First-principles data

r2SCAN gives the (100) facet of LaNiBN in P4/nmm (film 3.7 angstroms in thickness) a work function of 2.7 eV.
HSE06 predicts that a sheet of Sn3Se4 has a work function of 5.3 eV.
HSE06 gives the (100) facet of ZrNb2N in P4/nmm (film 8.2 angstroms in thickness) a work function of 3.2 eV.
PBEsol gives the (010) facet of Hf2NbVN4 in Cm (film 7.8 angstroms in thickness) a work function of 3.7 eV.
N12 predicts that the (11-20) facet of ScO in R-3m (film 6.6 angstroms in thickness) has a work function of 2.5 eV.
PBEsol gives the (100) facet of RhPt2Zn in I4/mmm (film 7.7 angstroms in thickness) a work function of 5.2 eV.
HSE06 gives the (110) facet of YSc4Pd5 in P4/mmm (film 4.7 angstroms in thickness) a work function of 3.2 eV.
LDA gives the (100) facet of Sc5GeTe4 in I4/m (film 9.1 angstroms in thickness) a work function of 3.6 eV.
PBEsol gives the (11-20) facet of CoAuIn3 in P3m1 (film 4.5 angstroms in thickness) a work function of 4.3 eV.
PBEsol predicts that a (001) film of BaCaSn (roughly 10 Å in thickness, outermost Ba sites occupied by Pd) has a work function of 3.4 eV.
LDA gives a sheet of HfTaSe in P4/nmm (1 layer) a work function of 4.3 eV.
r2SCAN predicts that the (110) facet of ScNi2Al in Fm-3m (film 6.3 angstroms in thickness) has a work function of 4.1 eV.